Computed values

When the (11-20) surface plane of SrZn2In intermetallic (R3m) (4.4 Å film) is calculated with vdW-DF3-opt1 (remark: doubtful: it includes the strain energy of another functional's geometry), the surface energy per unit area is 0.8 J m⁻². When a neutral Zr antisite on the Pt site in ZrPtS3Se (P3m1) (24-atom cell, from the pure elements) is calculated with r2SCAN+rVV10 (remark: doubtful: it includes the strain energy of another functional's geometry), the formation energy is -2.9 eV. We ran r2SCAN meta-GGA on an AcBr2I(110) slab (Cmcm) (8.9 Å film) and found that its ionisation energy is 6.2 eV. When vanadium(III) nitride (I4_1md) is calculated with GGA-PBEsol, the computed band gap is 0.0 eV. In the lab, VN (NaCl type, Fm-3m) shows a band gap of 0 eV (a metal, no gap). When the (110) surface plane of iridium nickel silicide (IrNiSi) (F-43m) (3.8 Å film) is calculated with r2SCAN+rVV10, the surface energy per unit area is 2.6 J m⁻². When Mg2Ge2P3Sb (C2) is calculated with r2SCAN meta-GGA, the formation energy from the elements is -0.3 eV atom⁻¹. We ran r2SCAN meta-GGA on Ta2Cr (I4/mmm) and found that its atomic volume is 16 Å3/atom. When a Sc-on-Sn substitution in RhSn2 intermetallic (I4/mcm) (1 in 16) is calculated with HSE06 hybrid DFT, the energy of substitution is -1.5 eV. We ran r2SCAN+D4 on a bismuth sulphide(0001) slab (R-3c) (6.2 Å film) and found that its computed band gap is 1.5 eV. Experiment gives bulk Bi2S3 (Pnma) a band gap of 1.3 eV (298 K). We ran GGA-PBEsol on a HgGaSbTe(11-20) slab (R3m) (6.6 Å film) and found that its surface energy per unit area is 0.3 J m⁻². When a neutral Te-site vacancy in rubidium lead telluride (Rb2PbTe2) (Ibam) (30-atom cell, from the pure elements) is calculated with GGA-PBEsol, the formation energy is 1.9 eV. When a neutral Ge antisite on the Sn site (site 1 of 6) in Sn3Ge3Si (P1) (42-atom cell) is calculated with GGA-PBEsol, the average nearest-neighbor outward relaxation at the defect site is -0.134 Å and the largest displacement of a host atom is 0.136 Å. When silver indium antimonide (AgIn5Sb) (I4mm) is calculated with DFT-LDA, the computed band gap is 0.0 eV. We ran GGA-PBEsol on a Bi-on-Mo substitution (next to 6 Se) in a sheet of NbMo2Se4Te2 (1 in 6) and found that its vacuum work function is 5.1 eV. We ran GGA-PBEsol on a substitutional Fe atom (12-fold site) in A15 wolfram (1 in 32) and found that its energy of substitution is 0.3 eV. We ran r2SCAN meta-GGA on a neutral O-site vacancy (site 1 of 3) in CdSnGeO5 (C2/c) (32-atom cell) and found that its average nearest-neighbor outward relaxation at the defect site is -0.137 Å and its largest displacement of a host atom is 0.163 Å. We ran GGA-PBEsol on a Nb-on-Zr substitution (14-fold site) in zirconium cobalt silicide (ZrCoSi2) (Immm) (1 in 8) (remark: doubtful: it relaxed to a cell whose proportions differ from the given one's by over 8%) and found that its density of states within about 0.4 eV of the Fermi energy is 0.387 states/eV per atom. When a neutral Te vacancy (site 4 of 5) in Cd3Zn3SeTe5 (P3m1) (36-atom cell, from the pure elements) is calculated with GGA-PBEsol, the formation energy is 2.2 eV. When a neutral Y-site vacancy in lanthanum yttrium phosphide (LaYP2) (R-3m) (28-atom cell) is calculated with HSE06 hybrid DFT, the density of states within about 0.4 eV of the Fermi energy is 0.361 states/eV per atom. We ran HSE06 hybrid DFT on a neutral Ba-site vacancy in barium calcium gold antimonide (BaCaAu2Sb2) (P-3m1) (24-atom cell, from the pure elements) (remark: doubtful: it includes the strain energy of another functional's geometry) and found that its formation energy is 3.8 eV. We ran r2SCAN meta-GGA on the (001) surface of CoPd2 (C2/m) (17.8 Å film) and found that its total magnetic moment per atom is 0.9 μ_B/atom. When a Bi-on-Al substitution in L21 NbRu2Al (1 in 8) is calculated with GGA-PBEsol, the energy of substitution is 3.6 eV. When LaAg2AlIn intermetallic (P4/mmm) is calculated with GGA-PBEsol, the formation energy from the elements is -0.3 eV atom⁻¹. When the (001) surface plane of SrCaAg intermetallic (C2/m) (21.7 Å film) is calculated with HSE06 hybrid DFT, the vacuum work function is 2.8 eV. We ran HSE12s on Cs2TlMnCl6 (Fm-3m) and found that its total magnetic moment per atom is 0.4 μ_B/atom. We ran PET-OMat-S (machine-learned potential) on K2Na2Zn3CdBi2Sb2 (Cm) and found that its bulk modulus is 22 GPa. When a Nb2CSi(11-20) slab (P6_3/mmc) (4.8 Å film) is calculated with GGA-PBEsol, the vacuum work function is 4.1 eV. We ran HSE06 hybrid DFT on copper aluminum tin selenide (CuAlSnSe4) (Imma) and found that its computed maximum bandgap in the neighbourhood of the Fermi energy is 0.730 eV and its computed highest occupied to lowest unoccupied eigenvalue gap is 0.730 eV. Measurements on CuAlSnSe4 (tetragonal) find a band gap of 1.9 eV. When Mg19Sn2In3 intermetallic (P1) (close pair) is calculated with GGA-PBEsol (remark: doubtful), the E_int of the pair (< 0 for attraction) is 0.122 eV. We ran r2SCAN meta-GGA on a Hg-on-Al substitution in Ga5AlAs2Sb4 (Pm) (1 in 4) (remark: doubtful) and found that its energy of substitution is 1.3 eV. We ran r2SCAN+D3(BJ) on a neutral Se vacancy (site 8 of 10) in Ta2Nb2MoSe10 (R3m) (45-atom cell) and found that its average nearest-neighbor outward relaxation at the defect site is 0.258 Å and its largest displacement of a host atom is 0.620 Å. When the (100) surface plane of La2Zn2In intermetallic (P4/mbm) (7.2 Å film) is calculated with N12 (remark: doubtful: it includes the strain energy of another functional's geometry), the surface energy per unit area is 1.0 J m⁻².